First-principles data

With r2SCAN meta-GGA, we obtain for Ge2NbO6Sc [Amm2, orthorhombic] a vt (polycrystal) of 2.745 km/s and an elastic-constant Debye temperature TD of 384.0 K.
With Stillinger-Weber (force field), we obtain for zinc-blende HgSe [F-43m, cubic] (under biaxial strain of -3% in the (111) plane, other dimensions fixed) a strain-induced change in total energy of 19.63 meV atom⁻¹ and a mean biaxial stress (tension positive) of -3.932 GPa.
With DSH, we obtain for ordered Sn0.5Ge1.5O3 [R3, rhombohedral] a calculated energy gap of 4.73 eV.
With r2SCAN meta-GGA, we obtain for Ga4HgP4Te [R3m, rhombohedral] a mean atomic volume of 22.6 Å3/atom.
With DFT (PBEsol), we obtain for Al3As2P [P6_3mc, hexagonal] (remark: without LO-TO splitting) a maximum zone-center phonon frequency (no LO-TO splitting) of 447 cm⁻¹.
Calculations on NiPd4 [I4/mmm, tetragonal] (-1% [110] uniaxial strain) with DFT (PBEsol) (remark: without LO-TO splitting) yield a maximum zone-center phonon frequency (no LO-TO splitting) of 248 cm⁻¹.
Calculations on As2Se3 [R-3m, rhombohedral] (+1.2% biaxial strain parallel to (0001)) with N12-SX yield a calculated Eg^dir of 0.841 eV. Experiment gives unstrained As2Se3 (phase not stated) a smallest direct gap of 2.0 eV (single crystal, 300 K, optical absorption).
With DFT (PBEsol), we obtain for AlIn3NP3 [Cm, monoclinic] (under +3.6% shear between [100] and [010]) a strain-induced change in total energy of 2.482 meV atom⁻¹ and a τ_shear of 1.049 GPa.
Calculations on AgRhSe2 [R3m] with PET-OMAD-S (machine-learned potential) yield a lowest zone-centre optic mode frequency (negative when imaginary) of 37.36 cm⁻¹.
With HSE06 hybrid DFT, we obtain for NbRuSi [P-6m2, hexagonal] (under biaxial strain of +3% in the (10-10) plane, other dimensions fixed) (remark: without LO-TO splitting) a maximum zone-center phonon frequency (no LO-TO splitting) of 343 cm⁻¹.
With PET-OMat-S (machine-learned potential), we obtain for Ga4P3As [Pmm2] a lowest zone-centre optic mode frequency (negative when imaginary) of 78.56 cm⁻¹, an isotropic average of the lattice thermal conductivity tensor at 300 K of 37.35 W/mK and a mean phonon thermal conductivity κph at 300 K, excluding phonon-isotope scattering of 38.62 W/mK.
With optB88-vdW, we obtain for RuW [R3, rhombohedral] (lattice fixed to that of WMo) an average DOS within approximately ±0.2 eV of the Fermi level of 1.032 states/eV per atom.
With SevenNet-0 (machine-learned potential), we obtain for Ba2F6Sn [Immm, orthorhombic] a bulk elastic modulus of 61 GPa.
With DFT (PBEsol), we obtain for BBe2F2O3Rb [R32, rhombohedral] (remark: without LO-TO splitting) a maximum zone-center phonon frequency (no LO-TO splitting) of 1291 cm⁻¹.
Calculations on delafossite AgAlO2 [R-3m] (-0.8% biaxial strain in the (0001) plane) with r2SCAN meta-GGA yield a strain-induced change in total energy of 1.933 meV atom⁻¹ and a mean biaxial stress (tension positive) of -3.279 GPa.
With HSE06 hybrid DFT, we obtain for AlAs2B [P-4m2, tetragonal] (under biaxial strain of -3% in the (100) plane, other dimensions fixed) a calculated Eg^dir of 0.873 eV.